First-principles data

amorphous indium zinc oxide with an atomic In:Zn ratio of 1:5, Zn atom (neighbours O at 1.86, 1.93, 2.00 and 2.06 Å; nearest metal In at 2.93 Å; 4.37 Å from the defect) at interstitial H (charge 0; as H on metal; nearest metals Zn at 1.7 Å, Zn at 1.7 Å, In at 2.8 Å, Zn at 3.0 Å and In at 3.0 Å) / LAK on r²SCAN geometries (remark: a learned potential made the glass; the structure isn't a minimum in HSE06; this form is never the stable one in HSE06) / atomic s spin population ρs in the PAW sphere -0.008 electrons / spin-up minus spin-down p occupancy of the atom's PAW sphere -0.004 electrons / d component of the site-projected spin magnetisation (PAW sphere) 0.071 electrons